First-principles data

## tetragonal K1 O4 Tl1 U1 [I4mm]
r2SCAN meta-GGA results
effective mass of electrons in the (001) plane: 39 m_0

## orthorhombic Ag1 S3 Sr1 Y1 [Pnma]
r2SCAN meta-GGA results
electron mass parallel to the b-axis: 0.38 m_0
electron effective mass along the a axis: 1.4 m_0
electron m* (∥ c): 7.2 m_0